First-principles data

[HISS] Bi₂S₂Se, neutral Bi-on-S antisite defect (Bi_{S}) in a sheet, cell size N_atoms = 35: calculated widest gap near the Fermi level = 1.053 eV, calculated gap between filled and empty levels = 0.296 eV, net spin moment of the cell = 1 μB, largest spin moment on one atom = 0.315 μB